First-principles data

We ran PBE on Al1 H4 Tl1 in No. 123 and found that its heat of formation is 0.13 eV/atom.